{"formula": "trigonal HgBiAs", "sg": "P3m1, #156", "xc": "r²SCAN+rVV10, for the best-conducting or the mean polarisation", "remark": "above a zero of ε1 at 1.07 eV that is too damped to count", "ħω_p of the lowest plasmon (most conductive polarisation or polarisation average) [eV]": 6.63}
{"formula": "hexagonal WAl5", "sg": "P6_322, #182", "xc": "r²SCAN, for the best-conducting or the mean polarisation", "remark": "above a zero of ε1 at 0.74 eV that is too damped to count", "ħω_p of the lowest plasmon (most conductive polarisation or polarisation average) [eV]": 18.32}
{"formula": "tetragonal Ti3Si", "sg": "P4_2/n, #86", "xc": "r²SCAN, for the best-conducting or the mean polarisation", "remark": "above a zero of ε1 at 1.91 eV that is too damped to count", "ħω_p of the lowest plasmon (most conductive polarisation or polarisation average) [eV]": 17.69}
{"formula": "tetragonal Y2Te", "sg": "I4/mmm, #139", "case": "wavelength: 633, thickness: 10", "xc": "PBEsol, for the best-conducting or the mean polarisation", "remark": "above a zero of ε1 at 2.67 eV that is too damped to count", "ħω_p of the lowest plasmon (most conductive polarisation or polarisation average) [eV]": 14.50}
{"formula": "orthorhombic Pr2Cu5Al5", "sg": "Pmmm, #47", "xc": "r²SCAN, for the best-conducting or the mean polarisation", "remark": "above a zero of ε1 at 2.19 eV that is too damped to count", "ħω_p of the lowest plasmon (most conductive polarisation or polarisation average) [eV]": 14.27}
{"formula": "monoclinic Ca3NiSn3", "sg": "C2/m, #12", "xc": "r²SCAN+rVV10, for the best-conducting or the mean polarisation", "remark": "above a zero of ε1 at 1.28 eV that is too damped to count", "ħω_p of the lowest plasmon (most conductive polarisation or polarisation average) [eV]": 12.95}
{"formula": "orthorhombic Zr3Mn4Ge4", "sg": "Immm, #71", "xc": "r²SCAN, for the best-conducting or the mean polarisation", "remark": "above a zero of ε1 at 0.80 eV that is too damped to count", "ħω_p of the lowest plasmon (most conductive polarisation or polarisation average) [eV]": 18.22}
{"formula": "orthorhombic NbTe5", "sg": "Cmcm, #63", "xc": "r²SCAN, for the best-conducting or the mean polarisation", "remark": "above a zero of ε1 at 1.41 eV that is too damped to count", "ħω_p of the lowest plasmon (most conductive polarisation or polarisation average) [eV]": 17.85}
{"formula": "monoclinic TiTa5C5", "sg": "C2/m, #12", "xc": "r²SCAN, for the best-conducting or the mean polarisation", "remark": "above a zero of ε1 at 1.68 eV that is too damped to count", "ħω_p of the lowest plasmon (most conductive polarisation or polarisation average) [eV]": 23.79}
{"formula": "hexagonal ZrNiGa", "sg": "P-62m, #189", "xc": "r²SCAN, for the best-conducting or the mean polarisation", "remark": "above a zero of ε1 at 0.77 eV that is too damped to count", "ħω_p of the lowest plasmon (most conductive polarisation or polarisation average) [eV]": 16.35}
{"formula": "tetragonal Zr4TaC4", "sg": "I4/m, #87", "xc": "r²SCAN+rVV10, for the best-conducting or the mean polarisation", "remark": "above a zero of ε1 at 1.43 eV that is too damped to count", "ħω_p of the lowest plasmon (most conductive polarisation or polarisation average) [eV]": 20.08}
{"formula": "YCo2Ge2", "sg": "I4/mmm", "xc": "r²SCAN+rVV10, for the best-conducting or the mean polarisation", "remark": "above a zero of ε1 at 1.67 eV that is too damped to count", "ħω_p of the lowest plasmon (most conductive polarisation or polarisation average) [eV]": 17.27}